Computed values

hexagonal ZrNb3B8 (P6/mmm), neutral missing boron atom (site 1 of 2), supercell of 24 atoms | r²SCAN | electronic density of states near the Fermi level (within about 0.4 eV) 0.231 states/eV per atom
rhombohedral TiAl3O6 (R3) | optB88-vdW | electronic density of states near the Fermi level (within about 0.4 eV) 0.322 states/eV per atom | degree of spin polarisation around EF 98.52 % | maximum spin magnetic moment on a single atom 0.878 Bohr magnetons
cubic TiNbCo4 (F-43m), neutral cobalt-on-titanium antisite, supercell of 24 atoms | LDA | electronic density of states near the Fermi level (within about 0.4 eV) 1.422 states/eV per atom
monoclinic PtPdGeSi (Pm) | PBE | electronic density of states near the Fermi level (within about 0.4 eV) 0.261 states/eV per atom
tetragonal CSi5 (I-4m2) | LDA | electronic density of states near the Fermi level (within about 0.4 eV) 0.099 states/eV per atom
tetragonal Ni2CdO4 (I4_1/a) | PBE | electronic density of states near the Fermi level (within about 0.4 eV) 0.299 states/eV per atom | degree of spin polarisation around EF 62.28 % | maximum spin magnetic moment on a single atom 0.726 Bohr magnetons
trigonal NbMoS2Se2 (P3m1), neutral missing sulfur atom (next to 3 Mo), supercell of 24 atoms | GFN1-xTB (tight binding) (remark: doubtful: it relaxed to a cell whose proportions differ from the given one's by over 8%) | electronic density of states near the Fermi level (within about 0.4 eV) 0.605 states/eV per atom
epsilon-TiO, lead at the titanium position (6-fold site), 16.7% Pb-doped | PBE | electronic density of states near the Fermi level (within about 0.4 eV) 0.388 states/eV per atom
hexagonal CdZn5 (P-6m2) | PBEsol | electronic density of states near the Fermi level (within about 0.4 eV) 0.275 states/eV per atom
HfB2 (Cmmm) | r²SCAN | electronic density of states near the Fermi level (within about 0.4 eV) 0.087 states/eV per atom
monoclinic Hf3MoN2 (C2) | rev-vdW-DF2 | electronic density of states near the Fermi level (within about 0.4 eV) 0.522 states/eV per atom
TaMoSe4 (P-6m2), neutral Ta interstitial, 24-atom cell | SCAN | electronic density of states near the Fermi level (within about 0.4 eV) 0.282 states/eV per atom
CoNiGeSi (Pmm2) | LDA | electronic density of states near the Fermi level (within about 0.4 eV) 0.539 states/eV per atom
trigonal InAl2N2P (P3m1), neutral missing phosphorus atom, supercell of 24 atoms | r²SCAN | electronic density of states near the Fermi level (within about 0.4 eV) 0.118 states/eV per atom
trigonal ordered NbSe1.5Te0.5 (P3m1), bismuth at the selenium position (site 3 of 3), 8.33% Bi-doped | PBE+D3(BJ) (remark: doubtful: the average over energy may be far from the value at the Fermi level itself, and can even change the other way) | electronic density of states near the Fermi level (within about 0.4 eV) 0.706 states/eV per atom
orthorhombic CoNi2Ge6 (Immm) | rSCAN | electronic density of states near the Fermi level (within about 0.4 eV) 0.345 states/eV per atom
orthorhombic NbW2MoS8 (Pmm2), neutral niobium-on-sulfur antisite (next to 2 Mo and 1 W), supercell of 24 atoms | r2SCAN+D3(BJ) (remark: doubtful) | electronic density of states near the Fermi level (within about 0.4 eV) 0.218 states/eV per atom
L12 Cu3Au, neutral gold-on-copper antisite, supercell of 32 atoms | PBEsol | electronic density of states near the Fermi level (within about 0.4 eV) 0.292 states/eV per atom
cubic Si4Ge3C (P-43m) | LDA | electronic density of states near the Fermi level (within about 0.4 eV) 0.081 states/eV per atom
monoclinic AuAg3Cu8Sn4 (Cm), neutral silver-on-copper antisite (site 6 of 6), supercell of 32 atoms | PBE | electronic density of states near the Fermi level (within about 0.4 eV) 0.301 states/eV per atom
IrCoCuAl3 (P4mm), Cd substituting for Al (next to 4 Cu and 4 Ir), 1 in 12 | LDA | electronic density of states near the Fermi level (within about 0.4 eV) 0.337 states/eV per atom | total magnetic moment per cell 0.012 Bohr magnetons | maximum spin magnetic moment on a single atom 0.003 Bohr magnetons
anti-CdI2-type Ag2F, sodium at the silver position, 12.5% Na-doped | PBE (remark: doubtful: the k-mesh, or the interpolation on it, may be too coarse) | electronic density of states near the Fermi level (within about 0.4 eV) 0.117 states/eV per atom
rhombohedral Hf2CN (R-3m), oxygen at the nitrogen position, substitution level 1/7 | LAK | electronic density of states near the Fermi level (within about 0.4 eV) 0.211 states/eV per atom
hexagonal TaNb5N6 (P-6m2), titanium at the niobium position (site 2 of 3), 6.67% Ti-doped | r²SCAN | electronic density of states near the Fermi level (within about 0.4 eV) 0.203 states/eV per atom